Calculated properties

With r²SCAN, we obtain for WNi9Ge2 (space group P4/mmm) a ΔH_f of -0.15 eV/atom.
With r²SCAN+rVV10, we obtain for KLaMnTe3 (space group Cmcm) a ΔH_f of -1.34 eV/atom.
With r²SCAN+U+rVV10, we obtain for CrI2F2 (space group Cmmm) a ΔH_f of -1.65 eV/atom.
Calculations on LaCdAsO (space group P4/nmm) with r²SCAN yield a ΔH_f of -2.02 eV/atom.
Calculations on MgSb (space group Pbca) with r²SCAN+rVV10 yield a ΔH_f of -0.36 eV/atom.
Calculations on Sr2MgBr6 (space group P21/c) with r²SCAN+rVV10 yield a ΔH_f of -2.19 eV/atom.
With r²SCAN, we obtain for ZrCu2Al4 (space group P21/m) a ΔH_f of -0.37 eV/atom.
With r²SCAN, we obtain for V2RhIr9 (space group P4/mmm) a ΔH_f of -0.35 eV/atom.
Calculations on C24H10Cl4N2 (space group C2/c) with r²SCAN+rVV10 yield a ΔH_f of 0.05 eV/atom.
Calculations on KIn2PuI6 (space group R3) with r²SCAN+rVV10 yield a ΔH_f of -1.06 eV/atom.
With r²SCAN, we obtain for Cs2Tl2PtO6 (space group C2/m) a ΔH_f of -1.04 eV/atom.
Calculations on RaB2O4 (space group Pbcn) with r²SCAN yield a ΔH_f of -2.83 eV/atom.
With r²SCAN, we obtain for Hf2V3Cr (space group R-3m) a ΔH_f of 0.01 eV/atom.
Calculations on MnPd2Pt9 (space group P4/mmm) with r²SCAN yield a ΔH_f of -0.20 eV/atom.
With r²SCAN, we obtain for RbGd(SO4)2 (space group P2/c) a ΔH_f of -2.25 eV/atom.
With r²SCAN+rVV10, we obtain for Fr2MgTe2 (space group Ibam) a ΔH_f of -1.24 eV/atom.